We ran HSE06 on r2SCAN geometries on an O atom (bonded to 2 Ga and 1 Zn at 1.82 to 2.02 Å) in amorphous Ga-Zn oxide (Ga:Zn = 1:1) (defect-free, quenched sample 7) (remark: such values missed their lab check; a learned potential made the glass) and found that its C_Q(¹⁷O) is 5.11 MHz. When an O atom (bonded to 1 In, 1 Ga and 1 Zn at 1.82 to 2.08 Å) in In-Ga-Zn oxide (amorphous, 1:3:6 metal atomic ratio) (undefected host, quenched structure no. 7) is calculated with r2SCAN (remark: such values missed their lab check; a learned potential made the glass), the C_Q(¹⁷O) is 5.01 MHz and the asymmetry η_Q of the quadrupole coupling tensor is 0.14. We ran HSE06 on r2SCAN geometries on an O atom (bonded to 1 In and 3 Zn; 3.36 Å from the defect) at interstitial H (charge +1; as a hydroxyl; nearest metals Zn at 2.3 Å, Zn at 2.3 Å, Zn at 2.6 Å, In at 2.6 Å and In at 2.8 Å) in indium zinc oxide (amorphous, 1 In per 1 Zn) (remark: such values missed their lab check; a learned potential made the glass) and found that its C_Q(¹⁷O) is -2.00 MHz. We ran HSE06 on r2SCAN geometries on an O atom (bonded to 3 Ga; 3.28 Å from the defect) at interstitial H (charge +1; as a hydroxyl; nearest metals Ga at 2.5 Å, Ga at 2.6 Å, In at 2.7 Å, Ga at 3.2 Å and Ga at 3.4 Å) in indium gallium oxide (amorphous, 1 In per 5 Ga) (remark: such values missed their lab check; a learned potential made the glass; includes a lasting rearrangement of the glass) and found that its C_Q(¹⁷O) is 6.28 MHz. We ran HSE06 on r2SCAN geometries on an O atom (bonded to 1 In and 3 Zn at 1.96 to 2.14 Å) in amorphous In-Zn oxide (In:Zn = 1:5) (defect-free, quenched sample 5) (remark: such values missed their lab check; a learned potential made the glass) and found that its C_Q(¹⁷O) is 1.97 MHz. We ran LAK on r2SCAN geometries on an O atom (neighbours Ga at 1.85 Å (which has 4 O), Ga at 1.90 Å (4 O), Ga at 1.91 Å (5 O); 2.31 Å from the defect) at an O vacancy with one H 2.1 Å away (charge -1; as H on metal; the missing O was bonded to 3 Ga; the metals nearest to the vacant site are Ga at 1.5 Å, Ga at 1.7 Å, Ga at 2.5 Å, Ga at 3.5 Å and Zn at 3.5 Å) in amorphous Ga-Zn oxide (Ga:Zn = 5:1) (remark: such values missed their lab check; a learned potential made the glass; metals trap two of the electrons) and found that its C_Q(¹⁷O) is 4.58 MHz and its asymmetry η_Q of the quadrupole coupling tensor is 0.09. We ran r2SCAN on an O atom (bonded to 3 Ga; 2.37 Å from the defect) at an O vacancy holding one H (charge -1; as H on metal; the missing O was bonded to 1 In and 3 Ga; nearest metals Ga at 1.4 Å, Ga at 2.0 Å, Ga at 2.3 Å, In at 3.1 Å and Ga at 3.3 Å) in indium gallium oxide (amorphous, 1 In per 2 Ga) (remark: such values missed their lab check; a learned potential made the glass; metals trap two of the electrons, and in HSE06 such forms are almost never as stable as charge +1) and found that its C_Q(¹⁷O) is 5.43 MHz and its asymmetry η_Q of the quadrupole coupling tensor is 0.19. We ran LAK on r2SCAN geometries on an O atom (bonded to 3 In and 1 Ga; 2.58 Å from the defect) at an O vacancy with one H 3.2 Å away (charge -1; as H on metal; the missing O was bonded to 4 In; the metals nearest to the vacant site are In at 1.8 Å, In at 1.8 Å, In at 2.4 Å, In at 3.8 Å and In at 3.8 Å) in indium gallium oxide (amorphous, 3 In per 1 Ga) (remark: such values missed their lab check; a learned potential made the glass; metals trap two of the electrons, and in HSE06 such forms are almost never as stable as charge +1) and found that its C_Q(¹⁷O) is -3.51 MHz. When an O atom (bonded to 1 In and 2 Ga; 3.00 Å from the defect) at an O vacancy holding one H (charge -1; as H on metal; the missing O was bonded to 1 In, 1 Ga and 1 Zn; nearest metals Ga at 1.5 Å, Zn at 1.7 Å, In at 2.3 Å, Zn at 3.0 Å and Zn at 3.3 Å) in underdense amorphous InGaZnO₄ of density 5.24 g/cm³ is calculated with HSE06 on r2SCAN geometries (remark: such values missed their lab check; a learned potential made the glass; it may ionize in a larger cell; metals trap two of the electrons, and in HSE06 such forms are almost never as stable as charge +1), the C_Q(¹⁷O) is 5.27 MHz. We ran LAK on r2SCAN geometries on an O atom (bonded to 1 Ga and 3 Zn; 2.98 Å from the defect) at an O vacancy (charge 0; the missing O was bonded to 4 Zn; nearest metals Zn at 1.6 Å, Zn at 1.7 Å, Zn at 1.9 Å, Zn at 2.4 Å and Zn at 3.1 Å) in amorphous Ga-Zn oxide (Ga:Zn = 1:5) (remark: such values missed their lab check; a learned potential made the glass; the sign means little, as η is near 1) and found that its C_Q(¹⁷O) is 2.77 MHz. We ran HSE06 on r2SCAN geometries on an O atom (bonded to 2 In and 1 Zn; 2.85 Å from the defect) at an O vacancy holding one H (charge -1; as H on metal; the missing O was bonded to 3 In and 1 Zn; nearest metals In at 1.8 Å, In at 2.2 Å, Zn at 2.2 Å, In at 2.3 Å and Zn at 3.7 Å) in amorphous In-Ga-Zn oxide (In:Ga:Zn = 2:1:2) (remark: such values missed their lab check; a learned potential made the glass; it may ionize in a larger cell; metals trap two of the electrons, and in HSE06 such forms are almost never as stable as charge +1) and found that its C_Q(¹⁷O) is 6.24 MHz. When an O atom (bonded to 3 In and 1 Zn; 2.96 Å from the defect) at an O vacancy holding one H (charge +1; as H on metal; the missing O was bonded to 1 In and 2 Zn; nearest metals Zn at 1.8 Å, Zn at 1.9 Å, In at 2.0 Å, In at 3.2 Å and In at 3.7 Å) in indium zinc oxide (amorphous, 5 In per 1 Zn) is calculated with HSE06 on r2SCAN geometries (remark: such values missed their lab check; a learned potential made the glass), the C_Q(¹⁷O) is 1.91 MHz. We ran LAK on r2SCAN geometries on an O atom (bonded to 1 In and 2 Ga; to 2 In and 2 Ga without the defect; 2.89 Å from the defect) at an O vacancy (charge 0; the missing O was bonded to 2 In and 1 Ga; nearest metals Ga at 1.5 Å, In at 1.9 Å, In at 2.4 Å, In at 3.2 Å and Ga at 3.3 Å) in indium gallium oxide (amorphous, 2 In per 1 Ga) (remark: such values missed their lab check; a learned potential made the glass) and found that its C_Q(¹⁷O) is 2.68 MHz. We ran r2SCAN on an O atom (bonded to 1 Ga and 3 Zn; 3.44 Å from the defect) at interstitial H (charge -1; as a hydroxyl; nearest metals Ga at 2.4 Å, Zn at 2.5 Å, Zn at 3.1 Å, Ga at 3.1 Å and Zn at 3.2 Å) in amorphous Ga-Zn oxide (Ga:Zn = 2:1) (remark: such values missed their lab check; a learned potential made the glass; it may ionize in a larger cell; metals trap two of the electrons) and found that its C_Q(¹⁷O) is -2.37 MHz and its asymmetry η_Q of the quadrupole coupling tensor is 0.80. When an O atom (neighbours Ga at 1.86 Å (which has 4 O), Ga at 1.94 Å (5 O), Zn at 2.05 Å (5 O), In at 2.36 Å (6 O); 2.26 Å from the defect) at an O vacancy (charge +2; the missing O was bonded to 1 In, 2 Ga and 1 Zn; nearest metals In at 2.3 Å, Ga at 2.3 Å, Ga at 2.4 Å, Zn at 2.9 Å and Ga at 3.0 Å) in In-Ga-Zn oxide (amorphous, 3:2:1 metal atomic ratio) is calculated with LAK on r2SCAN geometries (remark: such values missed their lab check; a learned potential made the glass), the C_Q(¹⁷O) is 3.23 MHz and the asymmetry η_Q of the quadrupole coupling tensor is 0.79. When an O atom (bonded to 4 In at 2.13 to 2.29 Å) (the lower in coupling of 2 such) in am-In₂O₃ (undefected host, quenched structure no. 7) is calculated with r2SCAN (remark: such values missed their lab check; a learned potential made the glass), the C_Q(¹⁷O) is -1.99 MHz and the asymmetry η_Q of the quadrupole coupling tensor is 0.73.